crystal	case	method	remark	stable charge with the Fermi level at the VBM of 4H-SiC [e]	stable charge with the Fermi level at the CBM of 4H-SiC [e]
O vacancy in the near-interface region of SiO2 on polar-face 4H-SiC	2.6 Å inside the amorphous SiO2 layer from interface 1, which it forms with the Si face ((0001)) of 4H-SiC	TASK	one site in one model; shallow levels aren't counted	2	0.00